Simulation summary

| formula | space group | system | theory | remark | result |
|---|---|---|---|---|---|
| NbAl3 (niobium trialuminide) | I4/mmm, #139 | Be impurity, chemical potentials bounded by the elemental phases or spontaneous vacancy formation, competing compounds not considered | optB86b-vdW on r2SCAN geometries | the same calculation in r2SCAN missed its lab check | equilibrium E_a for Al-vacancy-assisted diffusion from the ground-state site, Nb-rich 2.83 eV; Al-rich equilibrium activation enthalpy of diffusion via V_Al, with its most stable site as the zero of energy 3.39 eV |
| Ta diffusion along the coincidence interface of Mo(001) with TiN(001) | - | matched at 8:9 surface cells, rotated by 45°, TiN strained by -0.7% and -0.7% | RPBE | the same calculation in r2SCAN missed its lab check; an idealized interface; may depend on the cell's width | activation energy in the easiest direction minus the bulk value -1.45 eV; lowest grain-boundary diffusion activation energy relative to bulk, including the segregation energy -1.80 eV |
| Al3Zr | I4/mmm | free-standing 1.94 nm thick (001) film, D023 structure, 13 atomic layers, both faces Al-terminated and cut 2.14 Å above the next Al/Zr layer, 300 K, current along [010] | PBEsol on rescaled r2SCAN geometries | not checked against measurements | ballistic electrical conductance per unit transverse length 12.6 G₀/nm; ballistic conductance normalised to cross-sectional area 0.504 ×10¹⁵ S/m²; ballistic conductance per area normalized to the bulk value 1.14; σ/σ_bulk (same constant τ) 1.03 |
| Pt(111) (clean surface) | - | C atom (in CH2O; bonded to 2 H and O, and to Pt of the surface) of the adsorbed product of the step OMe* → H2C=O* + H* (earlier: OMe is adsorbed alone), adsorption density 0.94 nm⁻² | PBEsol ΔSCF on r2SCAN+rVV10 geometries | not checked against measurements; the program warned about the relaxation's electronic state; the product may have lower forms | core-level C 1s binding-energy shift (relative to C bonded to 3 H and O in gaseous MeOH, after adding the adsorbate-free surface's work function) -2.01 eV |
| gas-phase insertion pathway from Ta(CH3)3Cl2 + SiHCl to Ta(SiHClCH3)(CH3)2Cl2 | - | - | r2SCAN-D4//ωB97X-D3(BJ) | the same calculation in ωB97M-V missed its lab check on transition metals' reaction enthalpies | ΔH_rxn at 298 K -220.0 kJ/mol |
| zinc-blende ZnSe | - | Cr incorporated on the Zn sublattice (Cr_Zn), total spin moment of 3 μB in the +1 charge state and 4 μB in the 0 charge state | DFT-r2SCAN | such values missed their lab check | E(q = +1, R_eq of q = 0) − E(q = +1, R_eq of q = +1) 0.26 eV; electron–phonon coupling strength (Huang–Rhys factor) in charge state +1, from the geometry of charge state 0 17; effective harmonic phonon energy of the q = +1 potential energy curve in the +1/0 configuration coordinate diagram 14 meV; E(q = 0, R_eq of q = +1) − E(q = 0, R_eq of q = 0) 0.29 eV; electron–phonon coupling strength (Huang–Rhys factor) in charge state 0, from the geometry of charge state +1 18; effective harmonic phonon energy of the q = 0 potential energy curve in the +1/0 configuration coordinate diagram 14 meV |
| bare (100) surface of ZrN | - | ordered monolayer of the thiol C18H38S (R-SH → RS* + ½ H2, R = octadecyl), 1-molecule cell, 3.18 molecules/nm² | rev-vdW-DF2 | not checked against measurements | per-molecule reaction energy ΔE_r (from the uncoated surface and gaseous reactant, ΔE_r < 0 favorable) -3.32 eV; monolayer formation energy per unit area from the uncoated surface and the gas (negative if favourable) -10.6 eV/nm²; work function of the unfunctionalized surface 2.73 eV |
| Ag at the coincidence interface of Ru(0001) with β-Si3N4(0001) | - | A = 1.58 nm² per solute, coincidence lattice of 25:3 surface meshes, azimuthal rotation 30°, Si3N4 strained by 2.6% and 2.6% | DFT-PBEsol | the same calculation in r2SCAN missed its lab check; an idealized interface, with no sites tried inside the Si3N4; the fracture surfaces are metastable; includes a transfer of charge that parted faces wouldn't have | Rice-Wang ΔW_sep per solute, solute retained on the cleaved Si3N4 surface (< 0 embrittling) 0.25 eV |